Calculated properties

r2SCAN run on HfCrIr2 (space group No. 123) finished: main component Vzz of the EFG tensor at Hf = -7.85 ×10²¹ V/m², Hf NQCC (absolute value) = 639 MHz, highest pure quadrupole resonance frequency of hafnium = 137 MHz
HSE06 run on Cs2Hg2NiBr8 (space group No. 12) finished: calculated min. direct gap = 2.96 eV, calculated electronic band gap Eg with SOC included = 2.94 eV